DFT results

formula	system	theory	Se-H distance (center to ligand) [Å]	Se-N distance [Å]	H-Se-N angle [degrees]
gaseous SeH(hmds)⁺	doublet, cation of: (bis(trimethylsilyl)amido)hydridoselenium	ωB97X-D3(BJ)	1.473	1.754	97